{"formula": "KNpB12", "sg": "Fm-3m", "xc": "r2SCAN meta-GGA", "abs(m_spin) on Np (SOC) [μ_B]": 3.58}
{"formula": "TlAm2F8", "sg": "C2/m", "xc": "r2SCAN meta-GGA", "abs(m_spin) on Am (SOC) [μ_B]": 4.83}
{"formula": "PtAuF6", "sg": "P-1", "xc": "r2SCAN meta-GGA", "abs(m_spin) on Au (SOC) [μ_B]": 0.53}
{"formula": "Ti2Te3", "sg": "R-3c", "xc": "r2SCAN+rVV10", "abs(m_spin) on Ti (SOC) [μ_B]": 0.96, "net spin magnetisation including spin-orbit coupling [μB per formula unit]": 2.03}
{"formula": "CeAu2Al2", "sg": "P4/nmm", "xc": "r2SCAN meta-GGA", "abs(m_spin) on Ce (SOC) [μ_B]": 0.98}
{"formula": "MnAu6Al", "sg": "I4/mmm", "xc": "r2SCAN meta-GGA", "abs(m_spin) on Mn (SOC) [μ_B]": 4.09, "net spin magnetisation including spin-orbit coupling [μB per formula unit]": 4.08}
{"formula": "NaLi2PuCl8", "sg": "P-1", "xc": "r2SCAN+U", "abs(m_spin) on Pu (SOC) [μ_B]": 3.11, "net spin magnetisation including spin-orbit coupling [μB per formula unit]": 2.87}
{"formula": "AgPdNpO6", "sg": "C2/c", "xc": "r2SCAN meta-GGA", "abs(m_spin) on Ag (SOC) [μ_B]": 0.04, "abs(m_spin) on Np (SOC) [μ_B]": 0.92, "net spin magnetisation including spin-orbit coupling [μB per formula unit]": 1.06}